DFT results

Task: estimate the HSE06@PBE result for the tantala(010) surface (Pmmn) (19.7 Å film).
Answer: ionisation energy 6.84 eV

Task: estimate the PBE result for the CaAl2Si2(11-20) surface (P-3m1) (4.2 Å film).
Answer: ionisation energy 4.40 eV

Q: What does HSE06@PBE give for the (100) surface of KLaHf2O6 (I-42m) (11.4 Å film)?
A: The ionisation energy is 7.09 eV.

Q: What does PBE give for the Ga3PAsSb(11-20) surface (P3m1) (4.1 Å film)?
A: The ionisation energy is 5.18 eV.

Task: estimate the HSE06 result for a two-dimensional structure of pyrochroite H2MnO2 (P-3m1) (3 layers) (remark: not the ground state).
Answer: ionisation energy 3.42 eV

Task: estimate the PBE result for the InGa2As2Sb(11-20) surface (P3m1) (4.3 Å film).
Answer: ionisation energy 5.10 eV

Task: estimate the LDA result for a sheet of HfTiS4 (P2/m) (1 layer).
Answer: ionisation energy 6.19 eV

Task: estimate the HSE06@PBE result for a two-dimensional structure of WSSe (R3m) (2 layers) (remark: doubtful).
Answer: ionisation energy 4.44 eV

Q: What does PBEsol give for the indium nitride(10-10) surface (12.3 Å film)?
A: The ionisation energy is 5.19 eV.

Q: What does r2SCAN give for the (100) surface of SrHBr (P4/nmm) (10.5 Å film)?
A: The ionisation energy is 5.46 eV.

Q: What does HSE03 give for the (010) surface of YScInN3 (Imm2) (9.4 Å film)?
A: The ionisation energy is 4.31 eV.

Task: estimate the PBEsol result for the Ga2AlP2As(11-20) surface (P3m1) (3.9 Å film).
Answer: ionisation energy 5.61 eV

Q: What does HSEsol give for an arsenic substitutional on sulfur (As_S) in a sheet of W2Se3S (25% As) (remark: doubtful)?
A: The ionisation energy is 5.60 eV.

Task: estimate the PBEsol result for the rocksalt barium telluride(110) surface (14.8 Å film).
Answer: ionisation energy 3.98 eV
Measurements on BaTe (cubic, Fm-3m) find an ionisation energy of 4.8 eV (298 K, photoelectric threshold).

Q: What does r²SCAN+rVV10 give for the PdTeSe(11-20) surface (P3m1) (3.9 Å film)?
A: The ionisation energy is 4.81 eV.

Q: What does HSE06@PBE give for the (001) surface of LuAgSe2 (P212121) (13.4 Å film)?
A: The ionisation energy is 6.45 eV.

Task: estimate the r²SCAN+D3(BJ)-ATM result for the elpasolite dipotassium sodium hexafluoroaluminate(110) surface (8.6 Å film).
Answer: ionisation energy 7.91 eV

Q: What does PBE give for a neutral Te vacancy (next to 3 Bi) in a sheet of Bi3SbSe3Te3 (20-atom cell) (remark: doubtful)?
A: The ionisation energy is 4.82 eV.

Q: What does r2SCAN give for the (110) surface of HfMoN2O2 (C2/m) (11.2 Å film)?
A: The ionisation energy is 6.19 eV.

Q: What does r²SCAN+D3(BJ) give for the (100) surface of HfO2 (P42/nmc) (8.9 Å film)?
A: The ionisation energy is 5.31 eV.

Q: What does HSE06 give for the (110) surface of PbCl2 (Fm-3m) (7.3 Å film)?
A: The ionisation energy is 7.15 eV.

Task: estimate the PBEsol result for the (110) face of orthorhombic tridymite (silica) (C2221) (8.7 Å film).
Answer: ionisation energy 8.27 eV
In experiments on SiO2 (amorphous), the ionisation energy is 9.4 eV.

Q: What does PBEsol give for the Cd5S4Te(11-20) surface (R3m) (4.2 Å film)?
A: The ionisation energy is 5.82 eV.

Q: What does r2SCAN give for the HZO(110) surface (I41/a) (3.5 Å film)?
A: The ionisation energy is 6.26 eV.